HfZrO4 in Pc, Al on Zr's site next to interstitial H, polar orthorhombic phase, Hf and Zr in alternate (001) planes, charge -2, C1 symmetry, local vibrational mode: the 3rd highest of 3 / RPBE at r²SCAN's lattice / harmonic mode frequency ω (96-site supercell, Brillouin zone sampled at one point): 1077 cm-1